amorphous In-Zn oxide (In:Zn = 1:2), O atom (neighbours Zn at 1.93 Å (which has 4 O), Zn at 1.93 Å (3 O), Zn at 1.95 Å (4 O), Zn at 2.06 Å (4 O); 3.12 Å from the defect) at an O vacancy (charge +1; the missing O was bonded to 1 In and 2 Zn; nearest metals Zn at 1.9 Å, Zn at 1.9 Å, In at 2.1 Å, Zn at 3.3 Å and Zn at 3.4 Å)
functional: HSE06 on r²SCAN geometries
remark: not checked against measurements; a learned potential made the glass; this form is never the stable one in HSE06
isotropic ¹⁷O hyperfine coupling: -29.6 MHz
principal ¹⁷O hyperfine value (smallest in size): -20.3 MHz
principal ¹⁷O hyperfine value (middle in size): -20.5 MHz
principal ¹⁷O hyperfine value (largest in size): -48.0 MHz

Y-doped wurtzite AlN with Y on 33.3% of cation sites, (0001) thin film under +3% biaxial strain, one quasirandom Al32Y16N48 supercell
functional: DFT (LDA)
remark: not checked against measurements
longitudinal sound speed along c at open circuit: 7.74 km/s

O/TiN(111) (1 ML in bulk-continuation N sites, 1/3 of the O present as OH), O atom (bonded to Mo, and to Ti of the surface; accepting an H bond from O) of intact adsorbed MoOCl4, coverage 1.08 × 10¹⁴ cm⁻²
functional: r²SCAN on r²SCAN+rVV10 geometries
remark: an idealized termination; a bond of the surface opens
Bader charge of O (ground state): -1.03 e
Bader charge of O (with the core hole, counting its charge): -0.71 e
adsorbate's gain of Bader electrons with the core hole (which overstates the charge transfer): 0.81

tetragonal P42/nmc HfO2, polar-phase (011) in-plane lattice, ε_∥ = +2%, this phase in its lowest-energy epitaxial orientation
functional: r²SCAN+rVV10
remark: not checked against measurements; the tetragonal cell is distorted, and is tetragonal only on average
mean optical permittivity: 4.68

α-cristobalite SiO2(101) with 4.9 single silanols per nm², surface O atom (bonded to Si, and to Hf of the adsorbate; 0.4 Å below the adsorbate-free surface's top heavy atom) beside the adsorbed product of the step O-Hf(NEt2)3* → O-Hf(NEt2)(NEtCHMe)* + HNEt2 (earlier: Hf(NEt2)4 binds at O-H and loses NEt2 as HNEt2), coverage 0.61 per nm²
functional: r²SCAN+rVV10
remark: the product may have lower forms
bond length O-Si: 1.59 Å
bond length O-Hf (to the adsorbate): 2.00 Å

an O vacancy near the interface of amorphous HfO2 on amorphous In3GaZn2O8, 2.9 Å into the amorphous In3GaZn2O8 from interface 1, total charge +2, reaction: H in the O vacancy + H on a nearby anion → the vacancy + H2
functional: r²SCAN + harmonic transition-state theory
remark: one path at one site in one model; an end point may not be fully relaxed; more than one step, with one saddle converged; only H's modes are counted; no tunnelling; not checked against measurements
kinetic isotope effect on the forward rate, hydrogen over deuterium (at 125 °C): 2.9
kinetic isotope effect on the forward rate, hydrogen over deuterium (at 400 °C): 1.9
kinetic isotope effect on the reverse rate, hydrogen over deuterium (at 125 °C): 3.1
kinetic isotope effect on the reverse rate, hydrogen over deuterium (at 400 °C): 2.4

the gas-phase dissociative electron attachment e⁻ + TaF(NH2) → Ta(NH2)⁻ + F
functional: r²SCAN-D4//ωB97X-D3(BJ)
remark: not checked against measurements; a ground state's spin is unsure
thermochemical threshold energy at 0 K: 6.43 eV

gallium mononitride (GaN), Ga-site Mo (Mo_Ga), charge +3, atom: Ga with 4 N at 1.91 to 2.08 Å, 3.3 Å from the defect
functional: PBEsol ΔSCF on r²SCAN geometries
remark: such values missed their lab check, which had only other elements
core-level Ga 2p binding-energy shift (relative to the perfect crystal): 1.33 eV